crystal, space group, functional, remark, energy of mixing from CdSnO3 and CdHfO3 in the Pnma structure [meV/atom]
triclinic Cd4Hf3SnO12, No. 2, HSE06 hybrid DFT, doubtful: it includes the strain energy of another functional's geometry, -2.737
Cd2HfSnO6, P21/c, HSE06 hybrid DFT, doubtful: it includes the strain energy of another functional's geometry, -4.997